{"formula": "Ba2Pt3", "sg": "Cmce", "xc": "r2SCAN", "volume [Å^3/atom]": 25.2}
{"formula": "calcium iridium palladium nitride (Ca2IrPdN)", "sg": "#123", "xc": "r2SCAN", "CIE L*": 80, "CIELAB red-green coordinate a*": 0.00, "CIE 1976 b* coordinate": 1, "C* value in CIELAB color space": 1}
{"formula": "Ti6MnP2", "sg": "P-62m", "xc": "r2SCAN", "PDOS(EF) of titanium 3d orbitals per eV per atom of Ti": 0.69, "PDOS(EF) of manganese 3d orbitals per eV per atom of Mn": 0.49, "PDOS(EF) of phosphorus 3p orbitals per eV per atom of P": 0.057}
{"formula": "NaSn4(PO4)3", "sg": "#161", "xc": "r2SCAN", "average Bader volume of Na [Å^3]": 9.2, "average Bader volume of Sn [Å^3]": 26.3, "average Bader volume of P [Å^3]": 2.8, "average Bader volume of O [Å^3]": 16.8}
{"formula": "Y2ZrPd9", "sg": "P4/mmm", "xc": "r2SCAN", "bulk modulus K [GPa]": 151}
{"formula": "W-Co-Ru compound WCoRu2", "sg": "#123", "xc": "r2SCAN", "calculated band gap including spin-orbit coupling [eV]": 0.00}
{"formula": "Sc5ZrAl6", "sg": "Immm", "xc": "r2SCAN", "imaginary dielectric function ε2 (interband only) at 0.5 eV": 33, "imaginary dielectric function ε2 (interband only) at 0.75 eV": 23, "imaginary dielectric function ε2 (interband only) at 1 eV": 25, "imaginary dielectric function ε2 (interband only) at 1.25 eV": 24, "imaginary dielectric function ε2 (interband only) at 1.5 eV": 31, "imaginary dielectric function ε2 (interband only) at 2 eV": 29}
{"formula": "barium copper tantalum oxide (Ba2CuTaO6)", "sg": "#225", "xc": "GW (G₀W₀@r²SCAN)", "calculated minimum direct band gap [eV]": 1.75, "calculated band gap including spin-orbit coupling [eV]": 1.63, "Z_VBM": 0.68, "quasiparticle residue at the bottom of the conduction band": 0.62}